First-principles data

1. 2H-tantalum disulphide: PBE+D3(BJ) lattice parameter along the a axis 3.301 Å, unit-cell parameter c 12.04 Å, mass per unit volume 7.162 g/cm³, avg. NN distance r$_{NN}$ 2.467 Å, minimum first-shell coordination distance d$_{min}$ of Ta 2.467 Å, longest Ta–neighbour distance in the first coordination sphere 2.467 Å; vs observed: a = 3.315 Å (2H), density 6.86 g/cm³ (hexagonal)
2. intermetallic InAg$_{3}$ (space group Fm-3m): DFT-PBEsol ΔH$_{f}$ -0.05 eV/atom
3. zirconium vanadium sulfide ZrVS$_{4}$ (space group P-3m1): DFT (LDA) net spin moment 0.16 μB/atom
4. Hf$_{2}$CN (space group R-3m), biaxially strained by -0.5% in the (0001) plane: MACE-MPA-0 (machine-learned potential) E(ε) − E(0) 1.138 meV per atom, average in-plane normal stress (+ tensile, − compressive) -3.066 GPa
5. cadmium magnesium zinc oxide Cd$_{3}$MgZn$_{2}$O$_{6}$ (space group P31m), -1% strain applied along the [11-20] axis: DFT-r2SCAN E(ε) − E(0) 0.343 meV per atom, uniaxial stress σ (positive in tension) -0.774 GPa
6. Sn$_{2}$GeSiO$_{8}$ (space group C2/m): DFT-HSE06 theoretical energy band gap 3.59 eV
7. lead zirconium ruthenium oxide Pb$_{2}$ZrRuO$_{6}$ (space group P4/mmm): SevenNet-0 (machine-learned potential) (remark: without LO-TO splitting) maximum zone-center phonon frequency (no LO-TO splitting) 636 1/cm
8. hafnium zirconium titanium silicide Hf$_{2}$ZrTiSi$_{4}$ (space group Pm), biaxially strained by +3% in the (001) plane: DFT-r2SCAN D(E) averaged from about 0.2 eV below to about 0.2 eV above E$_{F}$ 0.261 states/eV per atom, E(ε) − E(0) 25.35 meV per atom, average in-plane normal stress (+ tensile, − compressive) 7.902 GPa
9. intermetallic Nb$_{3}$Mo$_{3}$AgAl (space group Pmm2), -1.2% strain applied along the [010] axis: PET-OMat-S (machine-learned potential) E(ε) − E(0) 1.619 meV per atom, uniaxial stress σ (positive in tension) -2.564 GPa
10. luzonite AlGa$_{3}$As$_{4}$ (space group P-43m): HSEsol theoretical energy band gap 1.29 eV; vs observed: Ga0.75Al0.25As (alloy, F-43m): band gap 1.81 eV (film, 300 K, direct, reflectivity)
11. Cd$_{4}$SnS$_{3}$Te$_{2}$ (space group I4mm): DFT-HSE06 theoretical energy band gap 0.00 eV
12. Co$_{6}$TaGeSi (space group P-6): MACE-MPA-0 (machine-learned potential) elastic modulus C$_{44}$ 50.46 GPa
13. HfTi$_{2}$S$_{5}$Se (space group P3m1): PBE+D3(BJ) theoretical energy band gap 0.00 eV
14. Cd3Hg2S3Se2 (space group R3m): DFT-PBE mean atomic volume 27.8 A^3/atom
15. Nb$_{2}$S$_{3}$Se, two-dimensional structure: rSCAN (remark: doubtful) work function φ 6.17 eV
16. Lu2GaScO6 (space group P4/mmm), at 10 GPa: mBJ theoretical energy band gap 4.48 eV
17. KCl (space group Fm-3m), at 3 GPa: DFT (LDA) average electron effective mass 0.40 m0; vs observed: KCl (Fm-3m) at ambient pressure: electron mass 0.922 m_e (polaron mass, cyclotron resonance)
18. scandium copper indium oxide ScCu$_{2}$InO$_{4}$ (space group C2/m), biaxially strained by +3% in the (010) plane: PBEsol+U (remark: doubtful) orientationally averaged effective hole mass (harmonic average) 3.459 m0
19. Sr2ZrSnO6 (space group Fm-3m): DFT-PBEsol theoretical energy band gap 4.17 eV
20. Sr2RuSnO6 (space group I4/m), +1% biaxial strain in the (100) plane: BLYP (remark: not the ground state) theoretical energy band gap 0.00 eV
21. alpha-tin(II) oxide, -2.25% (001) biaxial strain, out-of-plane dimension fixed: PBE+D3(BJ) D(E) averaged from about 0.2 eV below to about 0.2 eV above E$_{F}$ 0.069 states/eV per atom, E(ε) − E(0) 9.986 meV per atom, average in-plane normal stress (+ tensile, − compressive) -4.214 GPa
22. MgFe$_{2}$O$_{4}$ (magnesium ferrite) (space group I4$_{1}$/amd), biaxially strained by +0.8% in the (100) plane: DFT-PBEsol net spin moment 0.01 μB/atom; vs observed: unstrained MgFe2O4 (spinel, Fd-3m): saturation moment per atom 0.157 μB
23. NaAuS2 (space group I41/amd): DFT-PBEsol mean atomic volume 19.1 A^3/atom
24. LaCu2Si (space group R-3m): DFT-PBE theoretical energy band gap 0.00 eV